ScTi₅In₂ [Amm2]; r2SCAN; net magnetization: 1.01 μ_B/atom